First-principles data

| formula | system | method | effective coordination number (ECN) of F | average bond distance of F to its bonded neighbors [Å] |
|---|---|---|---|---|
| Pbcn-HfO2 containing 12.5 at.% Al (cation basis) and 6.25 at.% F (anion basis) | stress-free, one quasi-random Hf28Al4O60F4 cell | r²SCAN+rVV10 | 2.0 | 2.066 |
| P21/c ZrO2 co-doped with 6.25% Al on the cation sublattice and 3.12% F on the anion sublattice | stress-free, one quasi-random Zr30Al2O62F2 cell | r²SCAN+rVV10 | 2.4 | 2.119 |
| HfO2:Sc,F (antipolar Pbca, Sc = 12.5% of cations, F = 6.25% of anions) | stress-free, one quasi-random Hf28Sc4O60F4 cell | r²SCAN+rVV10 | 2.9 | 2.208 |
| cation–anion codoped Pca2₁ ZrO2 (Y on 12.5% of cation sites, F on 6.25% of anion sites) | stress-free, one quasi-random Zr28Y4O60F4 cell | r²SCAN+rVV10 | 2.9 | 2.237 |